Q: What does optB86b-vdW give for PtSb2 (No. 225)?
A: The D(E) averaged from about 0.2 eV below to about 0.2 eV above E_F is 0.342 states/eV per atom.